Computed values

formula, system, method, remark, result
amorphous In-Ga-Zn oxide (In:Ga:Zn = 2:1:1), "O atom (bonded to 3 In; 3.23 Å from the defect) at interstitial H (charge -1; as a hydroxyl; nearest metals Zn at 2.4 Å, Ga at 2.9 Å, In at 2.9 Å, In at 2.9 Å and In at 3.0 Å)", r2SCAN, "not checked against measurements; a learned potential made the glass; it may ionize in a larger cell; metals trap two of the electrons, and in HSE06 such forms are almost never as stable as charge +1; without the cell's charged background, about 0.2 eV higher per unit of positive charge; with the core hole its sign may differ", O 1s BE shift (initial state only) vs. mean O BE of the defect-free film -0.53 eV; initial-state oxygen 1s core-electron binding energy minus that of the same atom without the defect -0.17 eV
aqueous oxidation of the Si-Si bond of SiH2(OH)-SiH2BH3⁻ (a cluster model of boron-doped silicon) by H2O2, "1 M etchant, +3 explicit H2O, multi-step oxidation", DLPNO-CCSD(T)/CBS//B3LYP-D4 plus ωB97M-V/SMD solvation, this method missed its lab check, "Gibbs free energy of association of the separated reactants into the reactant complex at 25 °C 24.1 kJ/mol; free energy of TS1 with respect to the isolated reactants at 25 °C (Si–O formation with 3 H transfers) 117.5 kJ/mol; relative Gibbs energy of the intermediate adduct (25 °C, separated reactants taken as zero) 102.4 kJ/mol; ΔG(isolated reactants → TS2) at 25 °C (Si-O formation, Si-Si and O-O cleavage and 3 H transfers in TS2) 120.8 kJ/mol; Gibbs free energy of the product complex relative to the separated reactants at 25 °C -520.3 kJ/mol"